monoclinic K2Sr2USe6 (#12) by r²SCAN+rVV10 → volume 33.1 A^3/atom